PBEsol predicts that tetragonal AlGaTi (P4/nmm) (at the lattice parameters of HfGaAl) has a phonon-induced electrical resistivity parallel to the basal plane at 300 K of 42.00 μΩ-cm, a ρph(300 K) along c of 33.22 μΩ-cm, a λ of 0.357 and an electron MFP at 300 K of 5.203 nm.
r2SCAN gives orthorhombic Mg5Hf (Cmmm) (remark: without LO-TO splitting) a maximum zone-center phonon frequency (no LO-TO splitting) of 266 cm⁻¹.
Measurements on MoSe2 (2H, P63/mmc) find a band gap of 1.09 eV (bulk). HISS gives MoSe2 (Pa-3) a theoretical energy band gap of 0.00 eV.
r2SCAN predicts that rock-salt YN (Fm-3m) (-3% uniaxial strain along [001]) (remark: without LO-TO splitting) has a maximum zone-center phonon frequency (no LO-TO splitting) of 311 cm⁻¹.
GFN1-xTB (tight binding) gives GaAl3P3Sb (Amm2) a frequency of the lowest Γ-point optical mode (negative values denote imaginary frequencies) of 31.62 cm⁻¹.
PBEsol predicts that trigonal PdKNaC2 (P3m1) (remark: doubtful) has an εs of 12.6.
EV93 predicts that tetragonal FePrSi (P4/nmm) has a density of states within about 0.2 eV of the Fermi energy of 2.265 states/eV per atom and a largest on-site spin moment of 0.024 Bohr magnetons.
PBEsol predicts that tetragonal Ga2At3 (I41/amd) (remark: doubtful) has a formation energy from the elements of -0.27 eV per atom.
HSE06+D3(BJ) gives triclinic Bi2Hg3I2 (P-1) an atomic volume of 36.1 Å³/atom.
PET-OMAD-S (machine-learned potential) gives La2ScZrP4 (P2/m) an atomic volume of 21.9 Å³/atom.
r2SCAN+rVV10 gives trigonal Hf3STe5 (P3m1) a density of states within about 0.2 eV of the Fermi energy of 0.177 states/eV per atom, a modulus of rigidity (Hill average) of 20.69 GPa, a Hill-averaged Young's modulus of 49.97 GPa, an elastic constant C11 of 88.40 GPa, an elastic constant C12 of 16.47 GPa and an elastic constant C13 of 9.63 GPa.
PBEsol gives orthorhombic Na3HF2 (Immm) a frequency of the lowest Γ-point optical mode (negative values denote imaginary frequencies) of 153.3 cm⁻¹, a one-third of the trace of the high-frequency dielectric tensor of 2.221 and a directionally averaged long-wavelength refractive index of 1.490.
PBEsol predicts that rhombohedral ordered Cd0.2Zn0.8S0.6Se0.4 (R3m) has a theoretical energy band gap of 0.75 eV.
r2SCAN gives orthorhombic Cs2AsNO6 (Pmm2) a one-third of the trace of the high-frequency dielectric tensor of 2.545 and a directionally averaged long-wavelength refractive index of 1.595.
PET-OMat-S (machine-learned potential) predicts that monoclinic WAs2 (C2/m) (+1.2% (010) biaxial strain) has a strain energy of 4.310 meV per atom and a mean biaxial stress (tension positive) of 3.248 GPa.
PBEsol predicts that orthorhombic InCd2KSe2S2 (Fmm2) has a frequency of the lowest Γ-point optical mode (negative values denote imaginary frequencies) of 44.34 cm⁻¹.
LDA predicts that hexagonal Ag2Hf (P6/mmm) has an atomic volume of 17.2 Å³/atom.
r2SCAN predicts that MgCN2 (P63/mmc) (+4.5% shear strain between [1-100] and [0001]) has a frequency of the lowest Γ-point optical mode (negative values denote imaginary frequencies) of 46.00 cm⁻¹, a one-third of the trace of the high-frequency dielectric tensor of 3.219 and a directionally averaged long-wavelength refractive index of 1.794.
LDA predicts that RbIF (I4/mmm) has an atomic volume of 27.4 Å³/atom.
PBEsol predicts that monoclinic BiCuSrSe3 (P21/m) has a ΘD (elastic) of 214.3 K.
Stillinger-Weber (force field) predicts that HgCd4STe4 (R3m) (+0.8% biaxial strain in the (0001) plane) has a strain energy of 1.098 meV per atom and a mean biaxial stress (tension positive) of 0.681 GPa.
r2SCAN+D4 gives monoclinic SiSeSF5 (Cm) (remark: doubtful: it includes the strain energy of another functional's geometry) a formation energy from the elements of -2.30 eV per atom.
r2SCAN gives tetragonal Ba2SeF2 (I4/mmm) a frequency of the lowest Γ-point optical mode (negative values denote imaginary frequencies) of 75.31 cm⁻¹, an average lattice thermal conductivity at 300 K of 3.866 W/m-K, a κL perpendicular to c at 300 K of 4.638 W/m-K, a c-axis κ_lat at 300 K of 2.322 W/m-K and a lattice thermal conductivity (κxx + κyy + κzz)/3 at 300 K with one isotope per element of 3.905 W/m-K.
In the lab, unstrained FeGe2 (I4/mcm) shows an ordered moment of 1 μB (for Fe, 4.2 K, approximate). r2SCAN+rVV10 predicts that FeGe2 (I4/mcm) (-1.6% uniaxial strain along [001]) has a density of states within about 0.2 eV of the Fermi energy of 0.390 states/eV per atom, a spin polarisation of the electronic states near the Fermi level of -6.20 % and a largest on-site spin moment of 1.954 Bohr magnetons.
PBEsol predicts that La2NiGaC (P4/mmm) has a density of states within about 0.2 eV of the Fermi energy of 0.880 states/eV per atom, a modulus of rigidity (Hill average) of 37.52 GPa, a Hill-averaged Young's modulus of 98.70 GPa, an elastic constant C11 of 152.1 GPa, an elastic constant C12 of 43.00 GPa and an elastic constant C13 of 47.53 GPa.
r2SCAN gives tetragonal Al3Rh2Nb (P4/mmm) (-2% (001) biaxial strain) an atomic volume of 14.1 Å³/atom.
r2SCAN50 predicts that AgGaTe2O8 (C2/m) has a theoretical energy band gap of 5.92 eV.
r2SCAN+D3(BJ) gives monoclinic V2Ca2O7 (C2/m) a frequency of the lowest Γ-point optical mode (negative values denote imaginary frequencies) of 116.4 cm⁻¹, a one-third of the trace of the high-frequency dielectric tensor of 3.510 and a directionally averaged long-wavelength refractive index of 1.874.
HSE06 predicts that rhombohedral ordered CdS0.25Se0.25Te0.5 (R-3m) (at 1.5 gigapascals) has a density of states within about 0.2 eV of the Fermi energy of 0.152 states/eV per atom.
OFR2 predicts that RuAu (P4/nmm) has a density of states within about 0.2 eV of the Fermi energy of 0.818 states/eV per atom and an average Fermi velocity of 4.125 10⁵ m/s.
PBEsol predicts that 1T-PtSe2 (P-3m1) has a density of states within about 0.2 eV of the Fermi energy of 0.216 states/eV per atom and an average Fermi velocity of 3.637 10⁵ m/s.
PBEsol gives Au2Na5Ag (P-4m2) (remark: doubtful: the cell and its end members may not have kept one structure) a ΔH_mix relative to AuAg3 (I4/mmm) and AuNa3 (I4/mmm) of 0.503 meV per atom.